compound, symmetry, case, method, remark, defect formation enthalpy ΔH_f [eV]
Ti2Pt, "I4/mmm, #139", "neutral interstitial N atom (N(i)), 27 atoms per supercell, pure elements as reference", r²SCAN, doubtful, -2.0
GaB2As2Sb, "Cm, #8", "neutral As vacancy (V(As)), 30 atoms per supercell, pure elements as reference", GGA-PBEsol, doubtful: a label or description may not fit the structure that was computed, 0.0
Zn7S5Te2, Cm, "neutral S interstitial, 28-atom cell, from the pure elements", LDA, doubtful: it includes the strain energy of another functional's geometry, 1.0
Fe3Co4, "R3m, #160", "neutral Co vacancy (V(Co)) (next to 4 Co and 4 Fe), in the cobalt-rich limit, using a cell of 28 atoms", SOGGA, doubtful: it includes the strain energy of another functional's geometry, 1.9
Zr3WN6, Cmc21, "neutral N vacancy (site 3 of 4), 40-atom cell, from the pure elements", optB88-vdW, doubtful: it includes the strain energy of another functional's geometry, 2.8
GeS, -, "neutral Ge vacancy (V(Ge)) in a sheet, in the germanium-rich limit, using a cell of 32 atoms", SevenNet-l3i5 (machine-learned potential), -, 0.7
Cd3InAlO6, "R3m, #160", "neutral O vacancy (V(O)) (site 6 of 6), 33 atoms per supercell, pure elements as reference", HSE, doubtful: it includes the strain energy of another functional's geometry, 3.6
HfSiO4, I41/amd, "neutral Hf vacancy, 36-atom cell, from the pure elements", r²SCAN, -, 19.6